Computed values

At the v2-sregTM level, Hf4C2AsSe (P-6m2) (-1.5% biaxial strain in the (0001) plane) shows a density of states within about 0.2 eV of the Fermi energy of 0.297 states/eV per atom.
At the rev-vdW-DF2 level, Mo2SnSe6 (Cm) (-2.4% biaxial strain in the (001) plane) shows a density of states within about 0.2 eV of the Fermi energy of 0.333 states/eV per atom, a strain-induced change in total energy of 7.884 meV per atom and a mean biaxial stress (tension positive) of -2.257 GPa.
At the DFT-LDA level, Sr6In2O (Fm-3m) (+1% uniaxial strain along [111]) shows a density of states within about 0.2 eV of the Fermi energy of 1.236 states/eV per atom.
According to DFT (PBEsol), NaVS2 (R3m) (+2% uniaxial strain along [11-20]) (remark: not the ground state) has a density of states within about 0.2 eV of the Fermi energy of 0.947 states/eV per atom, a ⟨v_F⟩ of 0.937 10⁵ m/s, a spin polarization around the Fermi energy of 97.77 %, a maximum site-projected spin moment of 1.807 Bohr magnetons, a strain-induced change in total energy of -0.654 meV per atom and a uniaxial tensile stress (negative in compression) of 0.453 GPa.
According to rev-vdW-DF2, InTa3Bi5 (P6/mmm) (-3% biaxial strain in the (10-10) plane, other dimensions held) has a density of states within about 0.2 eV of the Fermi energy of 0.533 states/eV per atom.
At the HSE06 hybrid DFT level, famatinite-type Cu3SbSe4 (+1% uniaxial strain along [001]) shows a density of states within about 0.2 eV of the Fermi energy of 0.060 states/eV per atom.
According to DFT (PBEsol), Y3PdNiCuGa3 (P-6) has a density of states within about 0.2 eV of the Fermi energy of 0.744 states/eV per atom.
According to OFR2, HgCu7 (Fm-3m) has a density of states within about 0.2 eV of the Fermi energy of 0.309 states/eV per atom.
According to SG4, Sc2PtCoGa4 (Amm2) has a density of states within about 0.2 eV of the Fermi energy of 0.606 states/eV per atom.
According to DFT-LDA, SrAg2Si2 (I4/mmm) (+2% biaxial strain in the (001) plane) has a density of states within about 0.2 eV of the Fermi energy of 0.323 states/eV per atom.
According to DFT (PBEsol), Ba2RuFeO6 (Fm-3m) (-1.5% uniaxial strain along [111]) has a density of states within about 0.2 eV of the Fermi energy of 0.696 states/eV per atom, a spin polarization around the Fermi energy of 58.86 %, a maximum site-projected spin moment of 3.564 Bohr magnetons, a strain-induced change in total energy of -1.990 meV per atom and a uniaxial tensile stress (negative in compression) of -3.642 GPa.
At the LAK level, SbSe (Imm2) shows a density of states within about 0.2 eV of the Fermi energy of 0.031 states/eV per atom.
According to HLE17, Hf2Ti2In (Pmmm) (-2% biaxial strain in the (001) plane) has a density of states within about 0.2 eV of the Fermi energy of 1.519 states/eV per atom.
According to N12, Sc3GeN (Pm-3m) (at 6 GPa) has a density of states within about 0.2 eV of the Fermi energy of 0.533 states/eV per atom.
At the r2SCAN+SOC level, Ta4Pd3Au (Pm) (+1% biaxial strain in the (100) plane, other dimensions held) shows a density of states within about 0.2 eV of the Fermi energy of 0.629 states/eV per atom.
At the WC level, MnFe5PtCo (Amm2) (at 7.5 GPa) shows a density of states within about 0.2 eV of the Fermi energy of 0.936 states/eV per atom, a spin polarization around the Fermi energy of 10.17 % and a maximum site-projected spin moment of 2.593 Bohr magnetons.